| formula | case | theory | result |
|---|---|---|---|
| reactant-side complex (gas-phase protolysis, AlCl3 + N2H4 → Al(NH2NH)Cl2 + HCl) | singlet | ωB97X-D3(BJ) | H-Cl distance (bond that the reaction forms) 2.81 Å; H-Cl Mayer bond order (bond that the reaction forms) 0.03 |
| transition state of the gas-phase reaction HfCp2Cl2 + HOSiH2OSiH2OH → Hf(OSiH2OSiH2OH)Cp2Cl + HCl | singlet path; second reactant: a molecular model of a pair of neighbouring silanols; surface modeled: silica | ωB97X-D3(BJ) | H-Cl distance (forming bond) 1.80 Å; H-Cl Mayer bond order (forming bond) 0.30 |
| the transition state of the gas-phase protolysis NbCl5 + HN(CH3)2 → Nb(N(CH3)2)Cl4 + HCl | singlet path | ωB97X-D3(BJ) | H-Cl distance (forming bond) 1.40 Å; H-Cl Mayer bond order (forming bond) 0.71 |
| encounter complex in the gas-phase silyl-transfer reaction between AlCl3 and SiHCl3 yielding Al(SiCl3)Cl2 and HCl | singlet | ωB97X-D3(BJ) | H-Cl distance (bond that the reaction forms) 3.09 Å; H-Cl Mayer bond order (bond that the reaction forms) 0.00 |
| reactant-side complex (gas-phase protolysis, TaCl5 + CH3OH → Ta(CH3O)Cl4 + HCl) | singlet | ωB97X-D3(BJ) | H-Cl distance (bond that the reaction forms) 2.49 Å; H-Cl Mayer bond order (bond that the reaction forms) 0.03 |
| activated complex in the gas-phase protolytic reaction PtCl2(CO)2 + CH3CH(CH3)OH → Pt(CH3CH(CH3)O)Cl(CO)2 + HCl | singlet path, step 2 of 2 | ωB97X-D3(BJ) | H-Cl distance (bond that the reaction forms) 1.36 Å; H-Cl Mayer bond order (bond that the reaction forms) 0.81 |
| TS(MoOCl3 + SiH4 → MoO(SiH3)Cl2 + HCl, gas-phase silylation) | doublet path | ωB97X-D3(BJ) | H-Cl distance (forming bond) 1.45 Å; H-Cl Mayer bond order (forming bond) 0.57 |
| encounter complex in the gas-phase silyl-transfer reaction between MoCl4 and SiH2Cl2 yielding Mo(SiHCl2)Cl3 and HCl | triplet | ωB97X-D3(BJ) | H-Cl distance (bond that the reaction forms) 3.11 Å; H-Cl Mayer bond order (bond that the reaction forms) 0.00 |
| reactant complex of the gas-phase reaction HfCpCl3 + B(OH)(OSiH3)2 → Hf(OB(OSiH3)2)CpCl2 + HCl | singlet; second reactant: a molecular model of boron's hydroxyl; surface modeled: silica | ωB97X-D3(BJ) | H-Cl distance (bond that the reaction forms) 2.43 Å; H-Cl Mayer bond order (bond that the reaction forms) 0.05 |
| reactant complex of the gas-phase reaction HfCp2Cl2 + Si(OH)(CH3)(OSiH3)2 → Hf(OSi(CH3)(OSiH3)2)Cp2Cl + HCl | singlet; second reactant: a molecular model of a silanol beside a methyl; surface modeled: a low-k organosilicate | ωB97X-D3(BJ) | H-Cl distance (bond that the reaction forms) 2.24 Å; H-Cl Mayer bond order (bond that the reaction forms) 0.10 |
| reactant-side complex (gas-phase protolysis, BCl3 + HN(CH3)2 → BCl2N(CH3)2 + HCl) | singlet | ωB97X-D3(BJ) | H-Cl distance (bond that the reaction forms) 2.81 Å; H-Cl Mayer bond order (bond that the reaction forms) 0.00 |
| TS of the protolysis BCl3(g) + (CH3)2NNH2(g) → BCl2NHN(CH3)2(g) + HCl(g) | singlet path | ωB97X-D3(BJ) | H-Cl distance (forming bond) 1.64 Å; H-Cl Mayer bond order (forming bond) 0.50 |
| transition state for MoCl5 + Si(OH)(CH3)(OSiH3)2 → Mo(OSi(CH3)(OSiH3)2)Cl4 + HCl in the gas phase | doublet path; second reactant: a molecular model of a silanol beside a methyl; surface modeled: a low-k organosilicate | ωB97X-D3(BJ) | H-Cl distance (forming bond) 1.49 Å; H-Cl Mayer bond order (forming bond) 0.59 |
| TS(MoOCl4 + SiH4 → MoO(SiH3)Cl3 + HCl, gas-phase silylation) | singlet path | ωB97X-V | H-Cl distance (forming bond) 1.70 Å; H-Cl Mayer bond order (forming bond) 0.31 |
| pre-reaction complex in the gas-phase reaction of MoCl5 with SiH(OSiH3)3 to give Mo(Si(OSiH3)3)Cl4 and HCl | doublet; second reactant: a molecular model of a hydride; surface modeled: silica | ωB97X-D3(BJ) | H-Cl distance (bond that the reaction forms) 2.86 Å; H-Cl Mayer bond order (bond that the reaction forms) 0.00 |
| reactant complex of the gas-phase protolysis Co(tmeda)Cl2 + CH3OH → Co(tmeda)(CH3O)Cl + HCl | quartet; tmeda: tetramethylethylenediamine | ωB97X-D3(BJ) | H-Cl distance (bond that the reaction forms) 2.26 Å; H-Cl Mayer bond order (bond that the reaction forms) 0.09 |
| reactant complex of the gas-phase reaction HfCp2Cl2 + B(OH)(OSiH3)2 → Hf(OB(OSiH3)2)Cp2Cl + HCl | singlet; second reactant: a molecular model of boron's hydroxyl; surface modeled: silica | ωB97X-D3(BJ) | H-Cl distance (bond that the reaction forms) 2.30 Å; H-Cl Mayer bond order (bond that the reaction forms) 0.08 |
| encounter complex in the gas-phase silyl-transfer reaction between ScCl3 and SiH2Cl2 yielding Sc(SiHCl2)Cl2 and HCl | singlet | ωB97X-D3(BJ) | H-Cl distance (bond that the reaction forms) 3.07 Å; H-Cl Mayer bond order (bond that the reaction forms) 0.00 |
| gas-phase complex formed between PtCl2(CO)2 and (CH3)3CNH2 before protolysis releases HCl and leaves Pt((CH3)3CNH)Cl(CO)2 | singlet | ωB97X-D3(BJ) | H-Cl distance (bond that the reaction forms) 5.47 Å; H-Cl Mayer bond order (bond that the reaction forms) 0.00 |
| TS(BCl3 + SiH4 → BCl2SiH3 + HCl, gas-phase silylation) | singlet path | ωB97X-D3(BJ) | H-Cl distance (forming bond) 1.49 Å; H-Cl Mayer bond order (forming bond) 0.49 |
| the gas-phase reaction HfCpCl3 + Si(NH2)4 → Hf(NHSi(NH2)3)CpCl2 + HCl | second reactant: a molecular model of an amino group; surface modeled: silicon nitride | ωB97X-D3(BJ) | H-Cl distance (new bond in the second product) 1.28 Å; H-Cl Mayer bond order (new bond in the second product) 0.99 |
| intermediate in the formation of Ta(NH2NH)Cl4 and HCl from TaCl5 and N2H4 by vapor-phase protonolysis | singlet, whose only reacting bonds are the old H-N and the new Ta-N | ωB97X-D3(BJ) | H-Cl distance (bond that the reaction forms) 1.95 Å; H-Cl Mayer bond order (bond that the reaction forms) 0.30 |
| TS of the protolysis SnCl4(g) + N2H4(g) → Sn(NH2NH)Cl3(g) + HCl(g) | singlet path | ωB97X-D3(BJ) | H-Cl distance (forming bond) 1.42 Å; H-Cl Mayer bond order (forming bond) 0.72 |
| reactant-side complex (gas-phase protolysis, SiHCl3 + HN(CH3)2 → SiHCl2N(CH3)2 + HCl) | singlet | ωB97X-D3(BJ) | H-Cl distance (bond that the reaction forms) 2.73 Å; H-Cl Mayer bond order (bond that the reaction forms) 0.00 |